Computed values

1. bare InP(110) surface, etch step CH2F2(g) → CH2F (on 1 P) + F (on 1 In) (CH2F2 breaking its C-F bond), 1.47 nm² cell: HSE06-D3(BJ)//r2SCAN+rVV10 (remark: not checked against measurements) energy of adsorption before the reaction step (negative if bound) -0.36 eV, reaction energy from the separated reactants to the product -1.02 eV
2. GaSb-I, Ga vacancy, charge -3, no free-carrier scattering, 1e20 defects/cm³: PBEsol (partly with r2SCAN force constants) + T-matrix and Boltzmann transport (remark: the same calculation in r2SCAN missed its lab check on dopants that give free carriers; the defect's scattering is probably a little low; from a small supercell, whose images affect the defect strongly; the host's gap nearly or wholly closes in this functional; a lower structure may have been missed; this charge state may not be the stable one) lattice contribution to thermal conductivity at 300 K including boundary scattering with L<sub>b</sub> = 20 nm 2.63 W m⁻¹ K⁻¹, lattice contribution to thermal conductivity at 300 K including boundary scattering with L<sub>b</sub> = 100 nm 4.35 W m⁻¹ K⁻¹, lattice contribution to thermal conductivity at 300 K including boundary scattering with L<sub>b</sub> = 1000 nm 6.96 W m⁻¹ K⁻¹
3. Zn substituting for Sn next to a S vacancy in free-standing monolayer 1T-SnS<sub>2</sub>: r2SCAN+rVV10 (remark: such values missed their lab check) acceptor ionization energy (0/1−) 2.18 eV, (0/1−) defect level below the bottom of the conduction band -0.23 eV, (0/-1) charge transition level relative to the vacuum level -4.93 eV, (1−/2−) defect level above the top of the valence band 2.59 eV, (1−/2−) defect level below the bottom of the conduction band -0.64 eV, (-1/-2) charge transition level relative to the vacuum level -4.52 eV
4. Nb at the hcp Ru (21-31) twin grain boundary, substituting for Ru 1.6 Å from the boundary plane, one solute atom per 0.93 nm²: r2SCAN (remark: this method missed its lab check) dopant or impurity segregation energy, bulk Ru substitutional site as zero (negative if trapped) -0.59 eV
5. AuAl<sub>2</sub> [No. 225], Rh<sub>Au</sub> center, rich limits set by the pure elements or spontaneous vacancies, ignoring other compounds: RPBE on r2SCAN geometries (remark: not checked against measurements) solution energy of Rh under Au-rich conditions, relative to bulk Rh -1.03 eV, solution energy of Rh under Al-rich conditions, relative to bulk Rh -2.29 eV
6. amorphous In-Ga-Zn oxide (In:Ga:Zn = 3:1:2), O atom (bonded to 2 In and 2 Zn; 2.78 Å from the defect) at an O vacancy with one H 4.0 Å away (charge -1; as H on metal; the missing O was bonded to 2 In and 2 Zn; the metals nearest to the vacant site are In at 1.3 Å, In at 1.7 Å, In at 2.8 Å, Zn at 3.8 Å and Ga at 3.8 Å): LAK on r2SCAN geometries (remark: such values missed their lab check; a learned potential made the glass; metals trap two of the electrons, and in HSE06 such forms are almost never as stable as charge +1) ¹⁷O quadrupole coupling constant (C_Q) 0.74 MHz
7. m-HfO<sub>2</sub>(010) between two W(110) contacts (5.6 extra O/nm²), Hf atom (bonded to 6 O at 2.02 to 2.34 Å and 1 C at 2.23 Å; bonded to the added C; 3.1 Å into the monoclinic HfO2(010) from the electrode's outer plane) at C on O's site (1.5 Å outside the electrode's outer plane) in a stack: LAK ΔSCF on r2SCAN geometries (remark: atoms' shifts narrowly missed their lab check; one small model of the interface; without the defect, a final state screened by an electron from the metal, up to 1 eV under the poorly screened one; the frozen core made Hf's shifts 21% too large in test molecules) Hf 4f BE shift vs. the same atom without the defect -0.54 eV
8. diffusion of the O interstitial or interstitialcy along the (0001) twin boundary in WC-type TaN: PBEsol (remark: not checked against measurements) diffusion barrier along [11-20] 4.10 eV, diffusion barrier along [-1100] 4.10 eV, minimum migration barrier over directions, relative to the bulk value 0.50 eV, migration barrier in the easiest direction minus the bulk's, plus the segregation energy 0.62 eV
9. reactant complex of the gas-phase abstraction MoH2(EtCp)2 + CH3 → MoH2(cyclo[C(CHCH3)CHCHCHCH])(EtCp) + CH4, doublet: PBE0-D3(BJ)//ωB97X-D3(BJ) (remark: not checked against measurements) enthalpy change from the free reactants at 298 K -5.3 kJ/mol
10. (111) face of bare rhodium, ordered monolayer of the phosphonic acid C4H11O3P (R-PO(OH)2 → RPO3H* + ½ H2, R = butyl), 3.22 molecules per nm², 1 per cell: optB88-vdW on rev-vdW-DF2 geometries (remark: not checked against measurements) average reaction energy per adsorbate (uncoated surface and gas as reference, negative = favourable) -2.00 eV
11. TaN(001)/a-HfO<sub>2</sub>/TaN(001) stack with 4.8 extra O atoms per nm², interstitial N (1.6 Å into the amorphous HfO2 from the electrode's outer plane; nearest its centre are N at 0.0 Å, Ta at 1.9 Å and Ta at 2.0 Å) in a stack: PBEsol on r2SCAN geometries (remark: atoms' shifts narrowly missed their lab check; one small model of the interface; the stack has a lower, rebuilt form; includes a wider rearrangement of the stack) initial-state Ta 4f binding energy shift due to the defect, for a single atom 1.9 Å from the defect centre -0.08 eV, initial-state Ta 4f binding energy shift due to the defect, for a single atom 2.0 Å from the defect centre -0.89 eV, initial-state Hf 4f binding energy shift due to the defect, for a single atom 2.1 Å from the defect centre -0.43 eV, initial-state O 1s binding energy shift due to the defect, for a single atom 2.4 Å from the defect centre -0.12 eV, initial-state ΔBE(O 1s) due to the defect (avg. of 2 atoms, 2.5 Å from defect center) -0.34 eV, defect-induced N 1s XPS binding energy shift in the initial-state approximation for the one atom of the lower-valued of 2 types located 2.7 Å from the center of the defect -1.24 eV
12. cassiterite (SnO<sub>2</sub>), nearest-neighbor N<sub>O</sub>–N<sub>O</sub> pair, charge +1, spin 1/2, about C1 symmetry, nucleus: Sn with 4 O at 1.96 to 2.08 Å and 2 N at 2.09 to 2.14 Å, 2.09 Å from the atom with the most spin: HSE06 (remark: this charge is never the stable one; the isotropic part lacks core polarization) isotropic component of the tin-119 hyperfine tensor 336 MHz, A<sub>dip</sub>(¹¹⁹Sn) (A∥ = A<sub>iso</sub> + 2A_dip) -14.4 MHz
13. substitutional Zr replacing one N atom at a depth of 4.3 Å beneath the TiN(100) surface, Zr relaxes off the site: RPBE on rescaled rev-vdW-DF2 geometries (remark: the same calculation in rev-vdW-DF2 missed its lab check on pure metals) defect formation energy of substitutional Zr at N site, referenced to elemental solid Zr and gaseous NH<sub>3</sub> minus 3/2 H<sub>2</sub> 10.18 eV
14. rock-salt MgO, nearest-neighbor Al<sub>Mg</sub>–F<sub>O</sub> pair, charge 0, atom: F with 5 Mg at 1.81 to 2.36 Å, part of the defect: PBEsol ΔSCF on r2SCAN geometries (remark: such values missed their lab check, which had only other elements) F 1s core-level binding energy shift relative to substitutional F on the O site in charge state +1 -2.13 eV
15. atomic H adsorbed on Al/Ni-terminated NiAl(110) precovered with 6.4 O per nm², 0.94 nm² cell: rev-vdW-DF2 (remark: this method missed its lab check on clean surfaces; the search may have missed a lower arrangement of the layer) formation energy referenced to gas-phase H<sub>2</sub> -0.31 eV, ΔΔE_ads vs. clean surface (positive = weaker binding) 0.00 eV
16. m-HfO<sub>2</sub>, nearest-neighbor Nb<sub>Hf</sub>–H<sub>i</sub> pair, charge +1, spin 1/2, about C1 symmetry: r2SCAN on HSE06 geometries total hydrogen spin population 0.02 electrons, total hafnium spin population 0.04 electrons, total niobium spin population 0.74 electrons, total oxygen spin population 0.20 electrons
17. SiO<sub>2</sub>(101) (α-cristobalite, 4.9 single silanols/nm²), reaction O-H* + SiCl4 + pyridine → O-SiCl3* + pyridine·HCl (first ligand exchange), 1.63 nm² cell: HSE06-D3(BJ)//r2SCAN+rVV10 with a ωB97M-V cluster correction (remark: not checked against measurements) co-adsorption energy, both molecules, before reaction (negative = bound) -1.37 eV, energy of the separated products relative to the separated reactants -0.83 eV, net energy change for adsorption plus surface reaction, starting from separated reactants and excluding product desorption -2.22 eV, ΔE for desorption of the volatile product 1.39 eV
18. Si(NH<sub>2</sub>)<sub>2</sub>(OH)-NHSiH<sub>3</sub> + H2O reaction in aqueous solution (Si–N cleavage, silicon nitride cluster model), 1 further explicit water, in pure water, associative path: DLPNO-CCSD(T)/CBS//B3LYP-D4 plus ωB97M-V/SMD solvation (remark: this method missed its lab check; in ωB97M-V/SMD it lies below a neighboring minimum, so is no barrier from that side) Gibbs free energy of the second transition state (H transfer) relative to the separated reactants at 25 °C 49.5 kJ/mol, TS3 free energy referenced to the free reactants (H transfer, 25 °C) 49.9 kJ/mol
19. near-interfacial O_i defect in an a-Al<sub>2</sub>O<sub>3</sub>/a-In<sub>3</sub>GaZn<sub>2</sub>O<sub>8</sub> stack, 0.3 Å into the amorphous Al2O3 from interface 1, bonded to 3 Al at charge 0, bonded to 3 Al + 1 In at charge -2: HSE06 (remark: one site in one model; the defect moves or rebonds away from this site; its depth differs with its charge; this method missed its lab check) U_eff (q = -1) -0.80 eV
20. amorphous In-Ga-Zn-O (In:Ga:Zn = 1:2:1), 18 In atoms, defect-free, quenched sample 6: LAK on r2SCAN geometries (remark: such values missed their lab check, which had only other elements; a learned potential made the glass) average absolute nuclear quadrupole coupling constant C_Q of ¹¹⁵In across all sites 215 MHz, average absolute ¹¹⁵In NQCC (C_Q) across the 8 sites bonded to 5 O atoms 218 MHz, average absolute ¹¹⁵In NQCC (C_Q) across the 9 sites bonded to 6 O atoms 216 MHz
21. wurtzite ZnO [No. 186], nearest-neighbor Cu<sub>Zn</sub>–S<sub>O</sub> pair, charge +2, spin 1/2, about C1 symmetry, nucleus: Zn with 4 O at 1.91 to 2.03 Å and 1 Cu at 2.59 Å, 2.59 Å from the atom with the most spin: DD-PBE0 on HSE06 geometries N↑ − N↓ in the atom's Voronoi cell 0.005 electrons
22. non-crystalline In-Zn oxide of metal composition In:Zn = 1:3, O atom (bonded to 1 In and 3 Zn; 3.38 Å from the defect) at an O vacancy holding one H (charge -1; as H on metal; the missing O was bonded to 1 In and 3 Zn; nearest metals In at 1.5 Å, Zn at 1.8 Å, Zn at 1.9 Å, Zn at 2.2 Å and In at 3.3 Å): r2SCAN (remark: not checked against measurements; a learned potential made the glass; it may ionize in a larger cell; metals trap two of the electrons, and in HSE06 such forms are almost never as stable as charge +1; without the cell's charged background, about 0.2 eV higher per unit of positive charge; with the core hole its sign may differ) O 1s XPS binding energy shift (initial-state approximation) referenced to the mean of all O sites in the defect-free film -0.23 eV, initial-state O 1s core-level shift (CLS) from the same atom's binding energy in the pristine structure 0.18 eV
23. zinc-blende GaP [No. 216], nearest-neighbor Mg<sub>Ga</sub>–O<sub>P</sub> pair, charge -2, Cs symmetry, local vibrational mode: the highest of 4: r2SCAN proportion of the vibrational mode's kinetic energy localised on the oxygen of the defect 0.89, kinetic energy fraction of the mode localized on the larger contributor of the 2 Ga neighbors at 1.91 Å from the defect O 0.04, lesser of the fractional contributions to the mode kinetic energy from the 2 Ga neighbours 1.91 Å away from the O of the defect 0.04, displacement angle θ relative to ⟨110⟩ (defect O) 0 deg
24. clean (0001) surface of cobalt, C atom (in CF; bonded to F, and to 3 Co of the surface) of reacted CF2 (split into CF (on Co) and F (on Co)), coverage 1.19 per nm²: r2SCAN+rVV10 (remark: other products may be lower) d(C–F) 1.32 angstrom, smallest r(C–Co) to a substrate atom 1.86 angstrom, longest C–Co bond length to the surface 1.88 angstrom, height z (z = 0 at the top heavy atom of the adsorbate-free surface) 1.3 angstrom